When the reaction O-H* + BuCCH → O-(BuCCH·H)* (BuCCH = 1-hexyne) on a-Al$_2$O$_3$ (7.2 OH/nm²) (1.11 nm² supercell) is calculated with optB88-vdW//r2SCAN+rVV10 (remark: r2SCAN+rVV10 missed its lab check on barriers; one patch of a glass that a learned potential made; other bonds change too; the slab has a lower form), the transition-state level, with the zero of energy at the separated reactants is 0.45 eV. We ran HSE06-D3(BJ)//r2SCAN+rVV10 on the reaction O-H* + Mo(PhEt)2 → O-Mo(PhEt)(PhEt·H)* (Mo(PhEt)2 = bis(ethylbenzene)molybdenum) at a full inhibitor layer of acetic acid (bound by AcOH + OH* → C2H3O2* + H2O; 3.4 per nm²), less one molecule per cell, on a-SiO$_2$ (4.1 OH/nm²) (1.45 nm² supercell) (remark: not checked against measurements; an unconfirmed saddle; one patch of a glass that a learned potential made; the slab has a lower form) and found that its transition-state level, with the zero of energy at the separated reactants is 1.62 eV and its inhibitor-induced shift in transition-state energy (inhibited minus uninhibited surface, each at its best site) is 1.72 eV. When the reaction [CH3O3S]* + Ru(EtCp)2 → EtCp* + [CH3O3S]Ru(EtCp) (Ru(EtCp)2 = bis(ethylcyclopentadienyl)ruthenium) at a full inhibitor layer of methanesulfonic acid (bound by MeSO3H + NH2* → CH3SO3* + NH3; 3.4 per nm²) on a-Si$_3$N$_4$ with 4.3 NH$_2$/nm² and 4.3 NH/nm² (1.16 nm² supercell) is calculated with r2SCAN+rVV10 (remark: not checked against measurements; from a constrained structure, not a true saddle; its edge-sharing tetrahedra may be unusually reactive; one patch of a glass that a learned potential made; the slab has a lower form), the transition-state level, with the zero of energy at the separated reactants is 5.14 eV and the activation energy E$_a$ referenced to the adsorbed state is 5.92 eV. We ran r2SCAN+rVV10 on the reaction [C4H9O3P]H* + MoCl5 → [C4H9O3P]MoCl4* + HCl at a full inhibitor layer of butylphosphonic acid (bound by BuPO3H2 → PC4H10O3* + ½ H2; 5.9 per nm²), less one molecule per cell, on clean Mo(110) (1.54 nm² supercell) (remark: not checked against measurements; from a constrained structure, not a true saddle; the reference layer relaxed to a lower form) and found that its transition-state level, with the zero of energy at the separated reactants is 0.19 eV. We ran rev-vdW-DF2//r2SCAN+rVV10 on the reaction HfCp(NMe2)3 → C11H22HfN3* + H* (by C-H scission; HfCp(NMe2)3 = (cyclopentadienyl)tris(dimethylamido)hafnium) at a full inhibitor layer of butylphosphonic acid (bound by BuPO3H2 → PC4H10O3* + ½ H2; 5.7 per nm²) on clean Ru(0001) (1.57 nm² supercell) (remark: not checked against measurements; a surface atom is drawn up, over an unknown barrier; from a constrained structure, not a true saddle; the reference layer relaxed to a lower form) and found that its transition-state level, with the zero of energy at the separated reactants is 8.09 eV, its activation energy E$_a$ referenced to the adsorbed state is 8.66 eV and its inhibitor-induced shift in transition-state energy (inhibited minus uninhibited surface, each at its best site) is 10.42 eV. When the reaction Hf(NMe2)4 → Hf(NMe2)3* + NMe2* (Hf(NMe2)4 = tetrakis(dimethylamido)hafnium) at a full inhibitor layer of benzaldehyde (bound by benzaldehyde → C7H5O* + ½ H2; 2.0 per nm²) on clean W(110) (1.48 nm² supercell) is calculated with optB88-vdW//r2SCAN+rVV10 (remark: not checked against measurements; from a constrained structure, not a true saddle; the inhibitors move aside, over an unknown barrier), the transition-state level, with the zero of energy at the separated reactants is 0.12 eV, the activation energy E$_a$ referenced to the adsorbed state is 1.07 eV and the inhibitor-induced shift in transition-state energy (inhibited minus uninhibited surface, each at its best site) is 3.08 eV. When the reaction Ru(tmm)(CO)3 → Ru(tmm)(CO)2* + CO (Ru(tmm)(CO)3 = tricarbonyl(trimethylenemethane)ruthenium) at a full inhibitor layer of (dimethylamino)trimethylsilane (bound by SiMe3(NMe2) + H* → SiC3H9* + C2H7N; 2.5 per nm²) on amorphous Si2N2O with 1.7 NH2, 3.4 OH and 3.4 NH per nm² (1.18 nm² cell) is calculated with r2SCAN+rVV10 (remark: not checked against measurements; a spectator ligand has slipped on or left its metal; from a constrained structure, not a true saddle; its edge-sharing tetrahedra may be unusually reactive; one patch of a glass that a learned potential made; the slab has a lower form), the transition-state level, with the zero of energy at the separated reactants is 2.32 eV, the activation energy E$_a$ referenced to the adsorbed state is 2.81 eV and the inhibitor-induced shift in transition-state energy (inhibited minus uninhibited surface, each at its best site) is 1.37 eV. We ran optB88-vdW//r2SCAN+rVV10 on the reaction [C6H5N]H* + Hf(NEtMe)4 → [C6H5N]Hf(NEtMe)3* + HNEtMe (Hf(NEtMe)4 = tetrakis(ethylmethylamido)hafnium) at a full inhibitor layer of aniline (bound by aniline + OH* → C6H6N* + H2O; 4.2 per nm²) on amorphous HfO2 with 6.7 OH per nm² (1.19 nm² cell) (remark: not checked against measurements; a higher saddle may lie on the way; an unconfirmed saddle; one patch of a glass that a learned potential made) and found that its transition-state level, with the zero of energy at the separated reactants is 1.24 eV.